First-principles data

TaVSi (P4/nmm), (100) surface, 15.8 Å film by r2SCAN+SOC -> electronic DOS in a window of about ±0.2 eV centered on the Fermi energy 0.607 states/eV per atom
CaCu4Zn4, (101) film, about 11 Å thick (on the ordered crystal's own axes), with Au for the outermost Cu by DFT-HSE06 -> electronic DOS in a window of about ±0.2 eV centered on the Fermi energy 0.345 states/eV per atom